DFT results

* the reaction Ir(hfac)(CO)2* → Ir(hfac)(CO)* + CO* on Ir(111) precovered with 15.5 Zn per nm², 1.61 nm² cell, hfac: hexafluoroacetylacetonate: harmonic transition-state theory on RPBE//rev-vdW-DF2 (remark: may be too fast, as any rise to the separated fragments isn't counted) log10 of the reaction probability per incident gas molecule at 300 °C -28.1
* amorphous InGaZnO₄ quenched at 270 K/ps, O atom (neighbours Zn at 1.99 Å (which has 5 O), In at 2.15 Å (6 O), In at 2.18 Å (5 O), Zn at 2.50 Å (5 O)), defect-free, quenched sample 2, 1 eV broadening, energy scale calibrated to ZnO's measured peak: LAK with a full core hole on r2SCAN geometries (remark: such values missed their lab check; a learned potential made the glass) O K-edge onset energy (σ = 0.25 Mb) 531.20 eV, O K-edge XAS centroid (528–548 eV) 538.03 eV, O K-edge XAS peak position (1st of 4 peaks) 532.8 eV, E_peak (O K-edge XAS, 2nd of 4 peaks) 537.4 eV, energy position of peak 3 of 4 in the O K-edge absorption spectrum 541.7 eV, energy of the 4th of 4 peaks in the oxygen K-edge X-ray absorption spectrum 544.6 eV
* hydroxylated α-Al2O3(0001), with 15.3 bridging OH per nm², reaction O-H* + VOCl3 → O-VOCl2* + HCl (first ligand exchange), 1.37 nm² cell: rev-vdW-DF2//r2SCAN+rVV10 (remark: r2SCAN+rVV10 missed its lab check on barriers; a higher saddle may lie on the way; the path ends above the lowest product, and the step's own rise may be far lower; the saddle covers only a later part of the step) effective energy barrier including the desorption step (largest climb from any state to any later state) 0.57 eV
* hydroxylated monoclinic HfO₂(-111) surface (2.3 terminal OH/nm², 2.3 bridging OH/nm²), Cu atom (in C5H12CuSi; bonded to 2 C, and to 2 O of the surface) of the adsorbed product of the step O-H* + Cu(hfac)(vtms) → O-Cu(vtms)* + Hhfac (vtms = vinyltrimethylsilane), coverage 0.76 per nm²: PBEsol ΔSCF on r2SCAN+rVV10 geometries (remark: its lab check passed, but had no case like this; its calibration, in a metal, may not carry over; the product may have lower forms; less sure for a transition metal in a compound) BE(Cu 2p3/2) relative to E_vac of the surface prior to adsorption (single-line experimental calibration) 938.49 eV
* 4H-silicon carbide, vacancy on the silicon sublattice next to a vanadium dopant on a silicon site, 4H polytype, charge -2, spin 1/2, on the hexagonal site of Si and the quasi-cubic site of Si, about C1 symmetry, nucleus: Si with 4 C at 1.83 to 1.91 Å, 1.83 Å from the atom with the most spin, the lower in isotropic coupling's size of 2 such: r2SCAN on HSE06 geometries (remark: the ground state is unsure; the isotropic part lacks core polarization) Si-29 contact hyperfine constant 26.5 MHz, anisotropic part b of the silicon-29 hyperfine interaction (where A∥ = a + 2b) 0.49 MHz
* SiH₂Cl₂* → SiH₂Cl* + Cl* step on a CoSi(100) slab with Co/Si termination and 0.6 iPr-dad per nm² already adsorbed, 1.56 nm² cell, iPr-dad: 1,4-diisopropyl-1,4-diazabutadiene: RPBE//rev-vdW-DF2 (remark: not checked against measurements; an adsorbed state may be short-lived) energy of reaction with all species adsorbed separately 0.09 eV
* non-crystalline In₂O₃, O atom (bonded to 3 In; 2.89 Å from the defect) at interstitial H (charge -1; as a hydroxyl; nearest metals In at 2.6 Å, In at 2.7 Å, In at 2.7 Å, In at 2.9 Å and In at 3.5 Å): r²SCAN (remark: not checked against measurements; a learned potential made the glass; it may ionize in a larger cell; metals trap two of the electrons, and in HSE06 such forms are almost never as stable as charge +1; includes a lasting rearrangement of the glass; without the cell's charged background, about 0.2 eV higher per unit of positive charge; with the core hole its sign may differ) O 1s BE shift (initial state only) vs. mean O BE of the defect-free film -0.48 eV, O 1s BE shift (initial state only, same atom, defective minus pristine) 0.04 eV
* wurtzite gallium(III) nitride, vacancy–scandium defect pair (V_Ga–Sc_Ga), charge -2, spin 1/2, about C1 symmetry: r2SCAN on HSE06 geometries net unpaired spin on all gallium atoms combined -0.02 electrons, net unpaired spin on all nitrogen atoms combined 1.02 electrons, net unpaired spin on all scandium atoms combined 0.00 electrons
* ferroelectric Pca2_1 HfO₂(111) film sandwiched between Ru(0001) electrodes under short-circuit conditions, 6 cation planes thick, hcp Ru strained to fit the film, abrupt single-domain model, polarization counted from cubic fluorite, with 1/2 O removed and 1/2 N added for each outermost cation at its top interface, at the top electrode: RPBE on r2SCAN+rVV10 geometries (remark: the same calculation in r2SCAN+rVV10 missed its lab check; includes any change in the interface's bonding) ferroelectric modulation of the electron barrier height (polarisation away from minus towards the electrode) 0.10 eV
* amorphous In-Ga-Zn-O (In:Ga:Zn = 1:2:1), O atom (bonded to 2 Ga and 1 Zn at 1.81 to 2.01 Å), defect-free, quenched sample 6: r2SCAN with semicore states (remark: such values missed their lab check; a learned potential made the glass) ¹⁷O quadrupole coupling C_Q (eQV_zz/h) 5.25 MHz
* diamond cubic silicon (space group Fd-3m), chromium–zinc defect pair (Crᵢ–Zn_Si), charge 0, spin 2, about Cs symmetry, nucleus: Cr with 1 Zn at 2.45 Å and 9 Si at 2.54 to 2.84 Å, part of the defect and with the most spin: DD-PBE0 on HSE06 geometries (remark: transition-metal guests' couplings missed their lab check; the orbital term is left out, and may be large) ⁵³Cr isotropic hyperfine parameter a 13.6 MHz, ⁵³Cr dipolar hyperfine coupling A_dip (A∥ = A_iso + 2A_dip) -2.62 MHz
* amorphous In-Ga-Zn-O (In:Ga:Zn = 1:1:2), O atom (bonded to 3 In and 1 Zn; 3.50 Å from the defect) at an O vacancy with one H 4.8 Å away (charge -1; as H on metal; the missing O was bonded to 1 In and 2 Zn; the metals nearest to the vacant site are In at 1.4 Å, Zn at 2.0 Å, Zn at 2.5 Å, Zn at 3.1 Å and Zn at 3.3 Å): HSE06 on r2SCAN geometries (remark: such values missed their lab check; a learned potential made the glass; metals trap two of the electrons, and in HSE06 such forms are almost never as stable as charge +1) ¹⁷O quadrupole coupling C_Q (eQV_zz/h) -2.37 MHz
* w-ZnO with 4.17% S on the anion sublattice, stress-free, Zn48O46S2 cell, uniform polarization reversal through the layered hexagonal structure: r2SCAN+rVV10 (remark: not checked against measurements) polarization reversal barrier 131.1 meV per formula unit, ΔE(reversed − initial), same dopant site occupancy 0.0 meV per formula unit, Psp (half the switching charge along c) 84.2 μC cm⁻²
* atomic H adsorbed on Al-terminated θ-CuAl2(001) precovered with 1.1 iPr-amd per nm², 1.83 nm² cell, iPr-amd: N,N'-diisopropylacetamidinate: RPBE//rev-vdW-DF2 (remark: the same calculation in rev-vdW-DF2 missed its lab check on clean surfaces) formation energy relative to H₂(g) -0.07 eV
* pristine NiAl(110), ordered monolayer of the thiol C2H6S (R-SH → RS* + ½ H2, R = ethyl): BEEF-vdW on rev-vdW-DF2 geometries (remark: not checked against measurements; a small difference, which magnifies errors) differential reaction energy per molecule from 3.46 to 4.33 molecules/nm² (negative = favorable) -0.8 eV
* β-ZrF4(100) with one added ZrF4 unit, ligand transfer F* + BCl3 → Cl* + BFCl2, which hands Cl to the added Zr atom (originally bonded to 6 F), 1.54 nm² cell: transition-state theory on r2SCAN+rVV10 (remark: this method missed its lab check on barriers) log10(rate/s⁻¹) per free site, from the gas at 1 Torr and 150 °C 4.1, log10(rate/s⁻¹) per free site, from the gas at 1 Torr and 250 °C 3.5, log10(rate/s⁻¹) per free site, from the gas at 1 Torr and 350 °C 3.1